the reaction Ir(C2H4)2(acac)* → Ir(CH3C(O)CC(CH3)O)(C2H4)2* + H* on Ir(111) precovered with 5.0 C2H5 per nm² (1.61 nm² cell, acac: acetylacetonate) was studied in r2SCAN+rVV10//rev-vdW-DF2 (remark: the same calculation in rev-vdW-DF2 missed its lab check on clean surfaces' barriers; the barrier may be far too high, as the top wasn't joined to the reactant; any barrier to entering the layer is left out; no saddle, as the path falls straight to the products), where its maximum energy along the proposed reaction path, relative to the gas-phase reactant equals 1.04 eV.
the reaction Ru(Me-amd)2(CO)2* → Ru(Me-amd)(CO)2* + Me-amd* on Al-terminated RuAl(100) precovered with 22.3 Ru per nm² (1.61 nm² cell, Me-amd: N,N'-dimethylacetamidinate) was studied in optB88-vdW//rev-vdW-DF2 (remark: the same calculation in rev-vdW-DF2 missed its lab check on clean surfaces' barriers; the surface itself rearranges; the layer rearranges into a higher form than its reference, and a lower one may exist; the search may have missed a lower arrangement of the layer; no saddle, as the path falls straight to the products; the top lies below the separated reactants or products), where its maximum energy along the proposed reaction path, relative to the gas-phase reactant equals -6.59 eV.
Within RPBE//rev-vdW-DF2, the reaction Ru(cod)(CO)3* → Ru(cod)(CO)2* + CO* on Ru(0001) precovered with 1.3 cod per nm² (1.59 nm² cell, cod: 1,5-cyclooctadiene) (remark: no saddle, as the path falls straight to the products; the top lies below the separated reactants or products) is found to have a maximum energy along the proposed reaction path, relative to the gas-phase reactant of -1.15 eV.
dissociation of Rh(acac)(CO)2* into Rh(CO)2* and acac* on Rh(211) holding 11.2 B adatoms per nm² (1.78 nm² cell, acac: acetylacetonate) was studied in r2SCAN+rVV10//rev-vdW-DF2 (remark: the same calculation in rev-vdW-DF2 missed its lab check on clean surfaces' barriers; no saddle, and the path may rise further; the slab's lower magnetic state isn't used), where its maximum energy along the proposed reaction path, relative to the gas-phase reactant equals -3.10 eV.
Within rev-vdW-DF2, I loss from SiH2I2* to form SiH2I* and I* on the Si-terminated (111) facet of C54-type TiSi2 already bearing 10.3 Cl adatoms per nm² (cell cross-section 1.36 nm^2) (remark: this method missed its lab check on clean surfaces' barriers; the layer has a lower arrangement that the search missed; the barrier may be too high, as the path starts above the reactants' lowest state; the surface itself rearranges; counts from the reactant's rearranged layer; the top may be too high, as its layer is in a higher form than the reactant's; may include a further rebuilding of the surface; no saddle was found on the path) is found to have a maximum energy along the proposed reaction path, relative to the gas-phase reactant of 1.81 eV.
Within r2SCAN+rVV10//rev-vdW-DF2, the reaction SiH3Cl* → SiH3* + Cl* on Si-terminated TaSi2(10-12) precovered with 7.9 CH3O per nm² (1.53 nm² cell) (remark: the same calculation in rev-vdW-DF2 missed its lab check on clean surfaces' barriers; the layer has a lower arrangement that the search missed; the surface itself rearranges; the search may have missed a lower arrangement of the layer; may include a further rebuilding of the surface; any barrier to entering the layer is left out; no saddle, and the path may rise further) is found to have a maximum energy along the proposed reaction path, relative to the gas-phase reactant of -0.29 eV.